Computed values

[optB88-vdW] BaH2SiP4O14 (#2): calculated widest gap near the Fermi level = 5.923 eV, calculated gap between filled and empty levels = 5.923 eV
[HSE06] ZnMg2O3 (#36): formation energy = -2.36 eV/atom
[r2SCAN+SOC] SnZnBa (#194): density of states within about 0.2 eV of the Fermi level = 0.193 states/eV per atom
[r²SCAN] Cd2Ag4SiGeS4Se4 (#38): energy of mixing from Ag2CdSiS2Se2 and Ag2CdGeS2Se2 in the Fmm2 structure = 0.673 meV/atom
[PBEsol] Ga2InTi5 (#140), neutral Ti on the Ga site (TiGa), calculated in a cell of 32 atoms: density of states within about 0.4 eV of the Fermi level = 1.202 states/eV per atom
[TM] Ni3In (Pm-3m), Sc substituting for Ni, 1 in 24 (remark: doubtful: it includes the strain energy of another functional's geometry): substitution energy = -0.53 eV
[HISS] Pb6Ca4As6O24BrCl (#147): electron effective mass = 0.92 m_e
[HSE12s] Pt2SnNbS8 (#12), neutral Sn interstitial (Sn_i), calculated in a cell of 24 atoms (remark: doubtful: the average over energy may be far from the value at the Fermi level itself, and can even change the other way): density of states within about 0.4 eV of the Fermi level = 0.255 states/eV per atom
[r²SCAN] thortveitite-type In2Ge2O7, W replacing In (WIn), on 1 of 6 sublattice sites: net spin moment of the cell = 2.926 μB
[r2SCAN0] CsRb4F5 (C2/m): calculated widest gap near the Fermi level = 8.526 eV, calculated gap between filled and empty levels = 8.526 eV
[optPBE-vdW] Hf5Ge3 (#193), La replacing Hf (LaHf) (8-fold site), on 1 of 20 sublattice sites (remark: doubtful): substitution energy = 1.94 eV
[SCAN] Si6CGe5 (C222), neutral O interstitial, 24-atom cell, from the pure elements (remark: doubtful: it includes the strain energy of another functional's geometry): formation energy = -2.21 eV
[rigid-ion Morse (force field)] SnTiSrBaO6 (#216): shear modulus (Hill average) = 90.58 GPa, Young's modulus (Hill average) = 228.6 GPa, highest zone-centre vibration of the computed cell = 832.6 cm⁻¹, Poisson's ratio (Hill average) = 0.262, longitudinal speed of sound in a polycrystal = 6.734 km/s, transverse speed of sound in a polycrystal = 3.825 km/s
[HISS] SnGaAg14 (#38), neutral vacant Ag site (VAg) (site 4 of 7), calculated in a cell of 32 atoms: density of states within about 0.4 eV of the Fermi level = 0.242 states/eV per atom
[r²SCAN] HgCdAgBSe4 (#82): elastic constant C33 = 78.88 GPa, elastic constant C44 = 22.65 GPa, energy of mixing from AgHg2BSe4 and AgCd2BSe4 in the I-4 structure = -2.733 meV/atom, Poisson's ratio (Hill average) = 0.360, longitudinal speed of sound in a polycrystal = 3.662 km/s, transverse speed of sound in a polycrystal = 1.711 km/s
[MS-PBEl] Zn5CdS2Se4 (#1), Ag replacing Zn (AgZn) (site 5 of 5), on 1 of 10 sublattice sites (remark: doubtful: the moment doesn't fit the electron count, so bands are partly filled on this k-mesh): calculated widest gap near the Fermi level = 1.396 eV, calculated gap between filled and empty levels = 0.000 eV